Relaxed structures from a DFT study of these cases:
- an O vacancy with added H near the interface of Si4O5N2 on Si(001)
- an O vacancy near the interface of Si4O5N2 on Si(001)

They can include metastable forms and reference structures, such as a clean host or a free molecule. Learned potentials proposed many of the starting structures, and made any amorphous part.

A periodic cell (H7N22O53Si154, charge +1), relaxed in r2SCAN:
236
Lattice="11.5491 0 0 0 11.5491 0 -0.5436 -0.5228 28.8671" pbc="T T T"
O 10.91 7.32 0.147
O 0.399 11.334 0.304
O 3.307 11.308 0.335
Si 10.305 11.408 0.507
Si 2.193 3.551 0.634
Si 9.305 3.845 0.57
O 5.141 6.025 0.583
Si 4.567 7.539 0.645
Si 4.951 11.256 0.629
Si 5.189 3.281 0.815
Si 9.473 7.451 1.003
Si 2.271 7.578 1.022
Si 1.847 11.337 1.126
Si 9.573 1.782 1.815
O 5.567 8.07 1.819
Si 5.469 5.233 2.024
Si 1.798 5.511 2.021
Si 9.562 9.572 1.976
Si 5.49 1.459 2.134
Si 1.842 1.819 2.225
Si 9.39 5.515 2.228
Si 5.546 9.656 2.282
Si 1.824 9.41 2.388
Si 7.592 1.704 3.262
Si 11.367 1.836 3.421
Si 11.414 5.54 3.433
Si 7.394 5.59 3.408
Si 7.623 9.634 3.396
Si 3.654 5.544 3.505
Si 11.349 9.435 3.529
Si 3.699 1.707 3.63
Si 3.701 9.546 3.74
Si 7.507 3.633 4.728
Si 7.507 7.588 4.706
Si 7.594 -0.084 4.823
Si 11.371 7.476 4.825
Si 11.386 11.422 4.805
Si 3.709 3.667 4.915
Si 11.393 3.681 4.866
Si 3.708 7.493 4.878
Si 3.653 11.425 5.056
Si 9.417 7.504 6.138
Si 5.657 3.648 6.212
Si 1.762 3.655 6.247
Si 9.425 3.674 6.16
Si 1.753 7.506 6.204
Si 5.652 7.528 6.188
Si 5.67 11.4 6.227
Si 9.489 11.414 6.199
Si 1.694 11.394 6.286
Si 9.431 5.598 7.539
Si 9.459 9.445 7.516
Si 5.643 1.744 7.593
Si 1.75 1.753 7.631
Si 9.47 1.767 7.571
Si 1.765 5.598 7.593
Si 5.663 5.596 7.554
Si 1.741 9.428 7.583
Si 5.636 9.451 7.558
Si 3.712 1.724 8.94
Si 7.553 1.728 8.943
Si 3.723 5.595 8.93
Si 7.549 5.594 8.95
Si 11.363 5.597 8.927
Si 3.7 9.438 8.922
Si 11.363 9.442 8.924
Si 7.553 9.45 8.918
Si 11.378 1.748 8.961
Si 3.718 3.65 10.286
Si 7.542 3.647 10.277
Si -0.161 3.665 10.297
Si -0.17 7.535 10.292
Si 3.731 7.522 10.318
Si 7.556 7.537 10.289
Si 3.696 11.349 10.302
Si -0.169 11.357 10.316
Si 7.54 11.356 10.316
Si 1.786 3.635 11.634
Si 9.45 3.606 11.622
Si 1.77 7.53 11.646
Si 1.779 -0.198 11.671
Si 5.605 -0.211 11.686
Si 9.456 -0.193 11.688
Si 5.642 3.644 11.659
Si 5.675 7.545 11.705
Si 9.461 7.547 11.66
Si 9.496 5.548 12.885
Si 1.747 1.726 13.042
Si 5.581 1.723 13.033
Si 1.806 5.57 12.951
Si 5.695 5.567 13.011
Si 9.438 1.729 13.059
Si 1.813 9.438 13.055
Si 5.65 9.459 13.128
Si 9.455 9.453 13.075
Si -0.169 5.46 14.227
Si 7.692 5.57 14.336
Si 3.741 5.653 14.305
Si 7.492 1.645 14.426
Si -0.19 1.658 14.419
Si 3.668 1.771 14.418
Si -0.139 9.419 14.375
Si 3.717 9.425 14.492
Si 7.58 9.525 14.537
Si -0.096 7.384 15.509
Si 7.238 3.623 15.627
Si -0.208 3.606 15.729
Si 3.549 3.779 15.696
Si 7.622 7.484 15.696
Si -0.226 -0.263 15.812
Si 3.693 -0.149 15.777
Si 3.763 7.467 15.852
Si 7.583 -0.11 16.058
Si 5.435 4.478 16.866
Si 1.713 6.901 16.89
Si 9.614 7.121 16.887
Si 1.716 0.156 16.99
H 1.724 1.654 16.975
Si 1.694 4.384 16.996
Si 5.782 6.812 16.969
Si 5.515 -0.072 17.263
O 8.039 3.067 17.268
Si 9.68 3.811 17.378
Si 9.614 -0.076 17.469
N 9.587 5.487 17.546
O 1.389 7.893 18.163
O 5.324 10.131 18.229
N 5.522 1.405 18.273
Si 6.769 2.629 18.449
O 1.977 3.662 18.443
O 5.907 3.997 18.422
O 10.086 1.136 18.508
O 6.262 6.948 18.529
N 9.898 7.708 18.507
O 9.412 10.245 18.495
H 10.109 3.442 18.728
Si 9.919 6.101 19.141
Si 1.779 -0.034 19.317
Si 9.363 8.971 19.488
N 3.501 -0.057 19.573
Si 1.741 8.419 19.647
O 3.354 8.715 19.584
Si 4.372 9.981 19.566
Si 4.441 1.403 19.686
O 7.544 2.201 19.783
N 0.956 1.502 19.865
Si 1.816 3.06 19.945
Si 7.141 7.038 19.896
Si 10.786 1.343 20.003
N 7.76 8.655 20.013
N 1.104 10.026 20.015
N 8.521 5.948 20.13
N 3.374 2.565 20.528
O 1.232 7.149 20.596
O 7.515 -0.316 20.72
O 1.091 4.352 20.723
Si 0.222 5.793 20.664
O 10.307 9.08 20.847
O 5.357 9.745 20.825
O 10.542 0.028 20.893
O 10.126 2.537 20.886
H 6.147 6.777 20.938
Si 7.062 1.207 21.038
Si 6.967 9.745 21.057
N 5.383 1.323 21.158
Si -0.143 10.244 21.195
Si 8.969 5.672 21.764
H 3.027 0.482 22.04
Si 3.903 1.654 22.008
N 10.694 5.899 22.03
Si 9.219 2.699 22.246
O 8.575 4.176 22.233
O 7.942 1.699 22.287
O 8.044 6.716 22.571
O 7.288 9.301 22.592
O 0.538 10.447 22.654
Si 7.197 7.856 23.332
O 5.611 7.471 23.366
O 3.992 2.062 23.584
O 10.091 2.424 23.558
H 1.519 5.197 23.64
Si 10.945 6.202 23.718
O 10.755 7.798 24.027
Si 1.001 10.935 24.161
O 2.507 -0.013 24.332
H 7.064 4.409 24.333
N 0.838 5.502 24.322
O 3.204 8.106 24.337
O 9.642 5.57 24.466
O 0.038 0.587 24.633
Si 4.687 7.537 24.695
Si 3.592 1.08 24.875
Si 10.456 1.688 24.949
N 7.813 7.781 24.927
N 0.866 9.512 25.101
N 7.101 4.98 25.166
Si 8.37 6.117 25.32
Si 10.887 8.787 25.315
O 4.908 0.3 25.409
O 4.591 6.045 25.365
O 9.774 9.947 25.423
Si 2.18 8.532 25.547
O 9.189 0.944 25.628
N 5.356 8.642 25.829
O 10.971 2.824 25.96
Si 1.343 5.587 25.976
N 7.257 10.573 26.029
O 3.031 2.011 26.071
Si 7.037 8.854 26.051
Si 5.725 5.168 26.166
O 1.825 7.111 26.246
Si 8.885 11.031 26.255
O 2.478 4.517 26.411
Si 5.918 -0.056 26.65
O 2.942 9.432 26.641
O 10.874 7.929 26.682
N 5.097 3.695 26.792
N 8.854 6.184 26.943
Si 3.401 3.315 26.999
N -0.013 5.281 26.99
Si 4.428 9.131 27.175
O 6.485 1.32 27.293
Si -0.406 3.64 27.336
O 6.279 6.059 27.418
Si 10.446 6.539 27.41
O 7.435 8.402 27.567
O 9.219 11.003 27.846
Si 6.078 2.771 27.925
N 5.087 10.563 27.879
Si 7.613 6.815 27.956
O 0.719 2.85 28.176
O 4.337 7.913 28.218
O 9.89 3.617 28.323
O 7.432 3.455 28.487
H 1.202 7.303 28.537
N 3.187 2.976 28.711

A periodic cell (H7N22O53Si154, net moment 1 μB), relaxed in HSE06:
236
Lattice="11.5491 0 0 0 11.5491 0 -0.5436 -0.5228 28.8671" pbc="T T T"
O 10.908 7.293 0.139
O 0.392 11.349 0.323
O 3.299 11.317 0.345
Si 10.3 11.41 0.522
Si 9.299 3.83 0.565
O 5.145 6.035 0.606
Si 4.941 11.256 0.629
Si 2.191 3.567 0.659
Si 4.568 7.544 0.671
Si 5.174 3.294 0.824
Si 9.476 7.447 0.992
Si 2.272 7.583 1.043
Si 1.843 11.35 1.137
Si 9.572 1.785 1.826
O 5.559 8.079 1.847
Si 5.468 5.241 2.042
Si 1.803 5.521 2.046
Si 9.566 9.569 1.976
Si 5.484 1.466 2.132
Si 1.846 1.831 2.238
Si 9.393 5.513 2.22
Si 5.542 9.668 2.291
Si 1.822 9.423 2.396
Si 7.588 1.717 3.262
Si 11.365 1.855 3.422
Si 7.402 5.597 3.412
Si 11.411 5.553 3.438
Si 7.626 9.646 3.394
Si 3.658 5.561 3.52
Si 11.347 9.449 3.532
Si 3.705 1.723 3.636
Si 3.7 9.566 3.746
Si 7.51 3.644 4.733
Si 7.512 7.602 4.703
Si 7.596 -0.069 4.818
Si 11.371 7.491 4.824
Si 11.381 11.444 4.794
Si 3.714 3.683 4.921
Si 11.393 3.698 4.869
Si 3.712 7.514 4.881
Si 3.656 11.447 5.057
Si 9.42 7.525 6.138
Si 9.492 -0.11 6.193
Si 1.764 3.677 6.244
Si 5.661 3.666 6.217
Si 9.427 3.694 6.163
Si 1.754 7.529 6.198
Si 5.658 7.55 6.185
Si 5.674 11.422 6.222
Si 1.687 11.428 6.266
Si 9.436 5.622 7.538
Si 5.64 9.477 7.549
Si 9.465 9.473 7.506
Si 1.75 1.775 7.622
Si 5.648 1.761 7.594
Si 9.474 1.787 7.57
Si 1.768 5.622 7.585
Si 5.668 5.62 7.551
Si 1.739 9.468 7.551
Si 3.71 1.747 8.931
Si 7.559 1.752 8.94
Si 3.724 5.625 8.921
Si 7.554 5.624 8.945
Si 11.372 5.626 8.923
Si 3.687 9.487 8.887
Si 7.56 9.485 8.903
Si 11.377 9.48 8.902
Si -0.164 1.773 8.957
Si -0.15 -0.168 10.31
Si 3.705 -0.172 10.299
Si 7.552 -0.168 10.313
Si -0.151 3.69 10.288
Si 3.72 3.674 10.27
Si 7.548 3.674 10.266
Si -0.152 7.581 10.267
Si 3.703 7.58 10.27
Si 7.558 7.579 10.269
Si 9.46 3.636 11.607
Si 1.795 3.657 11.628
Si 5.642 3.679 11.636
Si 1.773 7.557 11.642
Si 5.636 7.636 11.628
Si 9.481 7.604 11.619
Si 1.793 -0.177 11.677
Si 5.618 -0.164 11.682
Si 9.477 -0.165 11.676
Si 9.511 5.608 12.819
Si 1.793 5.59 12.948
Si 5.628 5.668 12.883
Si 1.777 1.75 13.043
Si 5.626 1.768 13.036
Si 9.465 1.753 13.043
Si 1.824 9.457 13.068
Si 5.659 9.504 13.117
Si 9.466 9.486 13.07
Si 7.614 5.727 14.116
Si -0.19 5.457 14.214
Si 3.746 5.674 14.275
Si -0.164 1.687 14.409
Si 7.544 1.734 14.427
Si 3.709 1.806 14.412
Si -0.135 9.418 14.384
Si 3.739 9.452 14.502
Si 7.59 9.586 14.536
Si 7.426 3.836 15.409
Si -0.1 7.366 15.513
Si 7.628 7.512 15.638
Si -0.218 3.619 15.743
Si 3.673 3.81 15.691
Si -0.209 -0.244 15.797
Si 3.726 -0.109 15.785
Si 3.791 7.467 15.834
Si 7.601 -0.042 16.056
Si 5.65 4.455 16.797
Si 5.823 6.797 16.932
Si 1.739 6.878 16.86
Si 9.587 7.049 16.866
Si 1.732 0.185 16.977
H 1.717 1.683 16.952
Si 1.755 4.363 16.963
Si 5.538 -0.041 17.303
Si 9.583 3.723 17.369
Si 9.628 -0.081 17.463
O 8.187 2.764 17.626
N 9.541 5.428 17.55
O 1.413 7.857 18.144
O 5.309 10.129 18.215
N 5.58 1.365 18.391
O 2.005 3.66 18.43
O 5.998 3.958 18.358
O 9.417 10.204 18.446
O 10.132 1.067 18.541
O 6.3 6.965 18.494
N 9.865 7.661 18.481
Si 6.847 2.592 18.568
H 10.337 3.446 18.621
Si 9.898 6.055 19.123
Si 1.787 -0.035 19.309
Si 9.373 8.946 19.453
N 3.5 -0.078 19.6
Si 1.748 8.398 19.623
O 3.358 8.696 19.579
Si 4.372 9.964 19.557
Si 4.461 1.362 19.754
N 0.967 1.5 19.872
Si 1.827 3.056 19.925
Si 7.152 7.044 19.873
Si 10.797 1.32 20.024
O 7.402 2.278 20.042
N 7.777 8.66 20.015
N 1.116 10.01 19.985
N 8.512 5.939 20.137
N 3.379 2.555 20.54
Si 0.21 5.779 20.644
O 1.218 7.137 20.577
O 1.089 4.345 20.704
O 7.489 -0.306 20.814
O 10.331 9.059 20.804
O 5.365 9.711 20.805
O 10.584 0.005 20.925
O 10.085 2.473 20.92
H 6.145 6.797 20.909
Si 6.968 9.732 21.063
Si 6.989 1.192 21.199
Si -0.118 10.21 21.174
N 5.305 1.229 21.287
Si 8.956 5.641 21.759
Si 3.812 1.644 22.04
N 10.684 5.88 22.024
H 2.85 0.541 22.066
O 8.575 4.147 22.242
Si 9.188 2.659 22.278
O 7.909 1.665 22.436
O 8.021 6.668 22.585
O 7.266 9.258 22.594
O 0.569 10.377 22.642
Si 7.175 7.816 23.324
O 5.589 7.438 23.374
O 3.916 2.055 23.617
O 10.091 2.418 23.583
H 1.463 5.099 23.634
Si 10.929 6.18 23.707
O 10.745 7.771 24.038
Si 0.998 10.89 24.146
H 7.051 4.389 24.342
N 0.822 5.481 24.314
O 2.494 -0.049 24.364
O 3.195 8.079 24.352
O 9.629 5.555 24.466
O 0.019 0.537 24.597
Si 4.678 7.516 24.705
Si 3.567 1.057 24.897
Si 10.462 1.65 24.947
N 7.788 7.758 24.924
N 0.858 9.479 25.107
N 7.093 4.96 25.173
Si 8.357 6.103 25.312
Si 10.881 8.756 25.323
O 4.897 0.285 25.409
O 4.59 6.032 25.385
O 9.762 9.906 25.457
O 9.201 0.909 25.64
Si 2.168 8.496 25.557
N 5.343 8.63 25.834
O 11.007 2.756 25.978
Si 1.326 5.553 25.963
Si 7.024 8.839 26.046
N 7.248 10.558 26.04
O 3.031 1.973 26.116
Si 5.724 5.153 26.176
O 1.81 7.072 26.244
Si 8.88 11.006 26.272
O 2.46 4.479 26.391
Si 5.903 -0.071 26.65
O 10.883 7.895 26.686
O 2.926 9.384 26.661
N 5.087 3.685 26.801
N 8.849 6.174 26.934
Si 3.391 3.301 27.008
N -0.026 5.245 26.982
Si 4.419 9.114 27.183
O 6.456 1.306 27.301
Si -0.414 3.605 27.337
O 6.284 6.037 27.428
Si 10.442 6.508 27.404
O 7.426 8.386 27.558
Si 6.058 2.757 27.934
Si 7.615 6.805 27.946
N 5.07 10.553 27.879
O 9.208 10.99 27.863
O 0.696 2.853 28.224
O 4.347 7.914 28.245
O 9.855 3.578 28.287
O 7.409 3.426 28.513
H 1.206 7.287 28.555
N 3.175 2.997 28.723

A periodic cell (H7N22O53Si154, charge -1), relaxed in HSE06:
236
Lattice="11.5491 0 0 0 11.5491 0 -0.5436 -0.5228 28.8671" pbc="T T T"
O 10.907 7.295 0.125
O 3.302 11.324 0.34
O 0.398 11.356 0.312
Si 10.306 11.415 0.512
Si 9.298 3.831 0.557
O 5.149 6.043 0.603
Si 4.943 11.261 0.626
Si 2.174 3.579 0.655
Si 4.572 7.552 0.668
Si 5.166 3.304 0.828
Si 9.479 7.454 0.985
Si 2.277 7.591 1.043
Si 1.846 11.358 1.133
Si 9.582 1.79 1.82
O 5.575 8.09 1.831
Si 5.476 5.251 2.04
Si 1.805 5.53 2.045
Si 9.579 9.576 1.971
Si 5.49 1.472 2.126
Si 1.849 1.839 2.233
Si 9.404 5.518 2.209
Si 5.554 9.677 2.286
Si 1.833 9.434 2.395
Si 7.599 1.727 3.254
Si 11.375 1.861 3.423
Si 7.416 5.606 3.404
Si 11.418 5.563 3.438
Si 7.64 9.656 3.388
Si 3.668 5.57 3.516
Si 11.36 9.459 3.532
Si 3.713 1.732 3.631
Si 3.714 9.575 3.742
Si 7.53 3.654 4.725
Si 7.534 7.61 4.695
Si 7.619 -0.057 4.81
Si 11.39 7.501 4.825
Si 11.402 11.452 4.798
Si 3.734 3.692 4.918
Si 11.411 3.706 4.867
Si 3.732 7.523 4.878
Si 3.677 11.456 5.055
Si 9.44 7.536 6.137
Si 5.702 -0.11 6.214
Si 9.512 -0.098 6.192
Si 1.786 3.687 6.242
Si 5.686 3.68 6.21
Si 9.447 3.705 6.159
Si 1.778 7.54 6.197
Si 5.684 7.561 6.178
Si 1.714 11.433 6.272
Si 5.7 5.633 7.547
Si 9.46 5.632 7.536
Si 5.683 9.492 7.536
Si 9.493 9.485 7.504
Si 1.783 1.786 7.623
Si 5.685 1.779 7.587
Si 9.502 1.801 7.567
Si 1.796 5.633 7.584
Si 1.776 9.472 7.56
Si 3.752 1.77 8.925
Si 7.593 1.772 8.943
Si -0.151 5.637 8.918
Si 3.758 5.64 8.915
Si 7.583 5.636 8.949
Si -0.144 9.486 8.901
Si 3.744 9.497 8.881
Si 7.594 9.496 8.906
Si -0.134 1.787 8.954
Si -0.113 -0.156 10.301
Si 3.767 -0.154 10.281
Si 7.596 -0.15 10.311
Si -0.12 3.705 10.285
Si 3.767 3.695 10.271
Si 7.585 3.691 10.279
Si -0.133 7.587 10.268
Si 3.779 7.593 10.266
Si 7.598 7.59 10.276
Si 1.851 -0.147 11.64
Si 1.835 3.687 11.614
Si 9.502 3.666 11.617
Si 1.827 7.603 11.588
Si 9.508 7.601 11.644
Si 5.667 -0.152 11.686
Si 9.521 -0.152 11.677
Si 5.681 3.705 11.655
Si 5.699 7.604 11.664
Si 9.514 5.616 12.873
Si 1.886 5.657 12.884
Si 1.826 1.766 13.017
Si 5.674 1.782 13.039
Si 9.496 1.771 13.036
Si 5.774 5.653 12.97
Si 1.86 9.493 13.024
Si 5.708 9.502 13.105
Si 9.479 9.501 13.074
Si -0.079 5.575 14.132
Si 3.809 5.688 14.249
Si 7.71 5.476 14.318
Si -0.091 9.506 14.35
Si -0.111 1.736 14.377
Si 7.582 1.711 14.43
Si 3.747 1.815 14.404
Si 3.764 9.447 14.457
Si 7.604 9.564 14.556
Si 0.007 7.469 15.477
Si 0.056 3.739 15.597
Si 7.723 7.469 15.598
Si 3.676 -0.131 15.744
Si 3.793 3.83 15.673
Si -0.254 -0.176 15.799
Si 3.861 7.481 15.811
Si 7.662 3.509 15.91
Si 7.52 -0.052 16.084
Si 5.741 4.462 16.821
Si 1.819 6.897 16.842
Si 9.716 4.008 16.893
Si 1.904 4.395 16.944
Si 5.9 6.804 16.893
Si 9.71 7.23 16.861
Si 1.703 0.189 16.967
H 1.749 1.685 16.986
Si 5.4 -0.11 17.326
O 7.527 2.217 17.285
Si 9.522 -0.046 17.462
N 9.797 5.609 17.475
H 9.867 3.266 18.157
O 1.421 7.808 18.159
O 5.137 10.072 18.251
N 5.266 1.27 18.434
O 1.983 3.67 18.427
O 5.85 3.91 18.407
O 10.03 1.102 18.541
Si 6.541 2.437 18.512
O 6.287 6.986 18.479
N 9.901 7.769 18.522
O 9.345 10.267 18.497
Si 9.936 6.133 19.086
Si 1.685 -0.073 19.3
Si 9.317 9.006 19.495
Si 1.665 8.371 19.643
Si 4.261 9.916 19.631
N 3.347 -0.165 19.744
O 3.27 8.64 19.696
Si 4.285 1.276 19.831
N 0.886 1.495 19.831
Si 7.137 7.045 19.849
O 7.256 2.194 19.944
Si 1.758 3.044 19.909
Si 10.718 1.332 20.001
N 7.721 8.669 20.027
N 0.983 9.977 19.956
N 8.524 5.966 20.079
N 3.272 2.53 20.59
Si 0.164 5.768 20.64
O 1.152 7.13 20.615
O 1.023 4.328 20.694
O 7.402 -0.316 20.835
O 5.297 9.678 20.847
O 10.01 2.509 20.875
H 6.144 6.745 20.886
O 10.216 9.108 20.892
O 10.535 0.045 20.954
Si 6.9 9.722 21.079
Si 6.883 1.187 21.17
Si -0.191 10.23 21.19
N 5.199 1.198 21.335
Si 8.928 5.648 21.71
N 10.645 5.863 22.021
Si 3.727 1.663 22.097
H 2.745 0.581 22.161
Si 9.116 2.673 22.235
O 8.515 4.168 22.211
O 7.823 1.702 22.38
O 8.009 6.675 22.559
O 7.221 9.255 22.612
O 0.549 10.396 22.638
Si 7.155 7.803 23.315
O 5.572 7.407 23.375
O 10.013 2.411 23.551
H 1.459 5.144 23.612
O 3.866 2.09 23.67
Si 10.897 6.168 23.694
O 10.723 7.762 24.029
Si 0.973 10.901 24.142
H 7.029 4.392 24.337
N 0.799 5.476 24.3
O 3.18 8.08 24.346
O 2.466 -0.046 24.407
O 9.61 5.544 24.472
O -0.012 0.552 24.574
Si 4.661 7.513 24.701
Si 3.538 1.064 24.928
Si 10.422 1.661 24.915
N 7.77 7.75 24.917
N 0.837 9.481 25.096
N 7.072 4.957 25.172
Si 8.339 6.099 25.31
Si 10.861 8.752 25.307
O 4.88 0.293 25.415
O 4.569 6.035 25.397
O 9.745 9.906 25.444
Si 2.149 8.501 25.547
O 9.179 0.912 25.633
N 5.329 8.633 25.824
O 10.982 2.764 25.948
Si 1.31 5.553 25.947
Si 7.011 8.838 26.035
N 7.236 10.559 26.036
O 3.01 1.962 26.164
Si 5.708 5.155 26.178
O 1.791 7.073 26.23
Si 8.868 11.007 26.263
O 2.446 4.481 26.383
Si 5.892 -0.068 26.647
O 10.864 7.896 26.673
O 2.91 9.384 26.654
N 5.072 3.687 26.804
N 8.834 6.172 26.932
Si 3.376 3.31 27.019
N -0.042 5.244 26.966
Si 4.405 9.118 27.174
O 6.446 1.308 27.301
Si -0.427 3.602 27.314
O 6.275 6.039 27.428
Si 10.429 6.508 27.391
O 7.413 8.388 27.549
Si 6.046 2.759 27.936
Si 7.606 6.809 27.945
N 5.061 10.553 27.872
O 9.209 10.989 27.853
O 0.689 2.863 28.208
O 4.336 7.916 28.235
O 9.841 3.567 28.262
O 7.399 3.425 28.518
H 1.211 7.292 28.553
N 3.164 3.018 28.733
